Computed values

| crystal | space group | theory | remark | energy of mixing ΔE_mix (reference states: Cu₂HfS₃ and Cu₂HfSe₃, both in space group P21/m) [meV/atom] |
|---|---|---|---|---|
| Cu₂HfSe₂S | P2₁/m, monoclinic | HSE06 | doubtful: it includes the strain energy of another functional's geometry | -1.971 |